Calculated properties

Within r2SCAN+rVV10, Ba1 O3 Th1 (space group R3c) is found to have a calculated density of 7.62 g cm⁻³ and an E_coh per atom of 7.09 eV/atom. When Ba1 O3 Th1 (perovskite type) is measured, the density is 7.68 g/cm³ (X-ray cell volume). CuAu2Zn (space group Fm-3m) was studied in DFT (r2SCAN), where its calculated density equals 14.46 g cm⁻³, its energy relative to the most stable decomposition products equals -7 meV per atom, its E_coh per atom equals 3.21 eV/atom and its density of states at the Fermi level equals 0.26 per eV per atom. Within DFT (r2SCAN), As1 Ge4 Te3 Ti4 (space group P4mm) is found to have a calculated density of 6.95 g cm⁻³, an energy relative to the most stable decomposition products of 73 meV per atom, an E_coh per atom of 4.24 eV/atom and a density of states at the Fermi level of 0.31 per eV per atom. Cr1 Ir5 Mn5 Pd1 Rh1 (space group I4mm) was studied in DFT (r2SCAN), where its calculated density equals 13.89 g cm⁻³, its energy relative to the most stable decomposition products equals 30 meV per atom, its E_coh per atom equals 5.38 eV/atom and its density of states at the Fermi level equals 0.57 per eV per atom. CoCdGe (space group P4/nmm) was studied in DFT (r2SCAN), where its calculated density equals 8.39 g cm⁻³, its energy relative to the most stable decomposition products equals 134 meV per atom, its E_coh per atom equals 3.16 eV/atom and its density of states at the Fermi level equals 0.45 per eV per atom. Au3 La4 Ni1 Pb4 (space group P4̄3m) was studied in DFT (r2SCAN), where its calculated density equals 9.94 g cm⁻³, its energy relative to the most stable decomposition products equals 24 meV per atom, its E_coh per atom equals 4.26 eV/atom and its density of states at the Fermi level equals 0.51 per eV per atom. Within r2SCAN+rVV10, pyrochlore Tb₂Ge₂O₇ is found to have a calculated density of 7.83 g cm⁻³ and an energy relative to the most stable decomposition products of -54 meV per atom. La2 N4 Th1 Y1 (space group P2/c) was studied in DFT (r2SCAN), where its calculated density equals 7.89 g cm⁻³, its energy relative to the most stable decomposition products equals 21 meV per atom, its E_coh per atom equals 6.35 eV/atom and its density of states at the Fermi level equals 0.20 per eV per atom. Within DFT (r2SCAN), Cu1 Ge1 Pt14 (space group P1̄) (spin-paired calculation) is found to have a calculated density of 19.78 g cm⁻³, an E_coh per atom of 5.54 eV/atom and a density of states at the Fermi level of 1.305 per eV per atom. Within DFT (r2SCAN), MgCu3 (space group R3m) is found to have a calculated density of 6.59 g cm⁻³, an energy relative to the most stable decomposition products of 34 meV per atom, an E_coh per atom of 3.41 eV/atom and a density of states at the Fermi level of 0.31 per eV per atom. Ir (space group P6₃/mmc) was studied in DFT (r2SCAN), where its calculated density equals 22.43 g cm⁻³, its energy relative to the most stable decomposition products equals 40 meV per atom, its E_coh per atom equals 7.08 eV/atom and its density of states at the Fermi level equals 0.94 per eV per atom. Measurements on Ir (Fm-3m) find a cohesive energy of 165 kcal/mol (heat of atomization). Measurements on Ir (fcc, Fm-3m) find a density of 22.5 g/cm³ (293 K). Hf29 N40 Ru1 (space group C2/m) was studied in DFT (r2SCAN), where its calculated density equals 10.64 g cm⁻³, its energy relative to the most stable decomposition products equals 27 meV per atom and its E_coh per atom equals 7.25 eV/atom. Within DFT (r2SCAN), B24 Ir4 Mn5 (space group P2/m) is found to have a calculated density of 8.10 g cm⁻³, an energy relative to the most stable decomposition products of 60 meV per atom, an E_coh per atom of 6.04 eV/atom and a density of states at the Fermi level of 0.17 per eV per atom. Within r2SCAN+rVV10, Ga1 K1 Se2 (space group I4/mcm) is found to have a calculated density of 4.33 g cm⁻³, an energy relative to the most stable decomposition products of 16 meV per atom and an E_coh per atom of 3.45 eV/atom. Within r2SCAN+rVV10, Ba4 Hf1 O12 Pt2 Ti1 (space group R3m) is found to have a calculated density of 7.97 g cm⁻³, an energy relative to the most stable decomposition products of -4 meV per atom and an E_coh per atom of 6.04 eV/atom. Within DFT (r2SCAN), As3 B1 Ga2 (space group Cc) is found to have a calculated density of 5.38 g cm⁻³, an energy relative to the most stable decomposition products of 98 meV per atom and an E_coh per atom of 3.66 eV/atom.